Computed values

[r2SCAN+rVV10 shifted to the HSE06 gap] CsBCl4 in P42/nmc: refractive index n (λ → ∞) = 1.62, electronic dielectric constant = 2.63, index of refraction at 589 nm = 1.64, double refraction at long wavelengths = 0.001, birefringence at a wavelength of 589 nm = 0.001, reciprocal dispersive power = 58
[r2SCAN shifted to the HSE06 gap] La2GaN3 in C2/c: refractive index n (λ → ∞) = 2.65, electronic dielectric constant = 7.04, index of refraction at 589 nm = 2.83, double refraction at long wavelengths = 0.146, birefringence at a wavelength of 589 nm = 0.185, reciprocal dispersive power = 11
[r2SCAN+rVV10 shifted to the HSE06 gap] Ag2BaGeSe3S in P1: refractive index n (λ → ∞) = 2.59, electronic dielectric constant = 6.70, index of refraction at 589 nm = 2.83, double refraction at long wavelengths = 0.176, birefringence at a wavelength of 589 nm = 0.246, E_onset (direct absorption, α = 1/μm) = 2.41 eV
[r2SCAN+rVV10 shifted to the HSE06 gap] Ca2BaSbAs in P4mm: refractive index n (λ → ∞) = 2.54, electronic dielectric constant = 6.46, index of refraction at 589 nm = 2.99, double refraction at long wavelengths = 0.014, birefringence at a wavelength of 589 nm = 0.015, E_onset (direct absorption, α = 1/μm) = 2.40 eV
[r2SCAN shifted to the HSE06 gap] KH3As4O12 in P1: refractive index n (λ → ∞) = 1.69, electronic dielectric constant = 2.86, index of refraction at 589 nm = 1.71, double refraction at long wavelengths = 0.032, birefringence at a wavelength of 589 nm = 0.031, reciprocal dispersive power = 52
[r2SCAN shifted to the HSE06 gap] GdAlCO in R-3m: refractive index n (λ → ∞) = 2.83, electronic dielectric constant = 8.00, index of refraction at 589 nm = 3.06, double refraction at long wavelengths = 0.277, birefringence at a wavelength of 589 nm = 0.299, E_onset (direct absorption, α = 1/μm) = 1.33 eV
[r2SCAN+U shifted to the HSE06 gap] Na2LiMnF6 (sodium lithium manganese fluoride) in P21/c: refractive index n (λ → ∞) = 1.45, electronic dielectric constant = 2.11, index of refraction at 589 nm = 1.47, double refraction at long wavelengths = 0.051, birefringence at a wavelength of 589 nm = 0.055, reciprocal dispersive power = 53
[r2SCAN shifted to the HSE06 gap] BaPr2In2O7 (barium praseodymium indium oxide) in P42/mnm: refractive index n (λ → ∞) = 2.01, electronic dielectric constant = 4.05, index of refraction at 589 nm = 2.06, double refraction at long wavelengths = 0.016, birefringence at a wavelength of 589 nm = 0.017, reciprocal dispersive power = 34